First-principles data

We ran HSE on PtGe<sub>2</sub> (platinum digermanide) in Pnnm (+3.6% [001] uniaxial strain) (remark: without LO-TO splitting) and found that its ω<sub>max</sub>(Γ) is 246 1/cm.